boron nitride (BN), struck N lattice atom, h-BN structure, bonded to 3 B, 192-atom cell, 0 K, r2SCAN+rVV10 lattice parameters, PKA direction [1 -0.27 -0.73 -0.74] in four-index notation, 64° off-bond, 0.7 Å impact parameter on the B atom 4.0 Å ahead; r2SCAN molecular dynamics; max. KE of any other atom (E_PKA = 11.9 eV) 1.1 eV; max. KE of any other atom (E_PKA = 14.3 eV) 1.3 eV; max. KE of any other atom (E_PKA = 17.2 eV) 1.7 eV; max. KE of any other atom (E_PKA = 20.6 eV) 1.8 eV; max. KE of any other atom (E_PKA = 24.8 eV) 2.3 eV; max. KE of any other atom (E_PKA = 27.1 eV) 3.0 eV
hexagonal carborundum (SiC) in P63mc, #186, struck Si lattice atom, primary knock-on atom with 4 bonds to carbon on one of the crystallographically distinct 4H sites, supercell of 192 atoms at 0 K, launched in the [1 -0.61 -0.39 0.7] direction, 33° from head-on to a bonded atom, along a line missing the silicon atom 3.0 Å ahead by 0.7 Å; r2SCAN molecular dynamics; max. KE of any other atom (E_PKA = 35.7 eV) 6.5 eV; max. KE of any other atom (E_PKA = 42.8 eV) 8.3 eV; max. KE of any other atom (E_PKA = 51.4 eV) 11.1 eV; max. KE of any other atom (E_PKA = 61.6 eV) 14.6 eV; max. KE of any other atom (E_PKA = 74 eV) 18.9 eV; max. KE of any other atom (E_PKA = 81 eV) 21.4 eV